DFT results

Calculations on MoCl4 adsorbed on Mo(321) precovered with 10.8 O per nm² (1.11 nm² cell) with rev-vdW-DF2 (remark: the layer rearranges into a higher form than its reference, and a lower one may exist; it may split as it lands) yield a minimum Mo(ads)-Mo(surf) bond distance of 2.49 Å, a smallest bond length between Cl of the adsorbate and Mo of the surface of 2.47 Å and a longest molybdenum-chlorine bond length in the adsorbate of 2.56 Å.